Al₃Be₂Mg₂Li₃S₁₀ (space group P2₁)
functional: r2SCAN meta-GGA
optical dielectric constant calculated with r2SCAN: 4.14

PtPdGe (space group I4̄m2)
functional: r2SCAN meta-GGA
computed Eg: 0.00 eV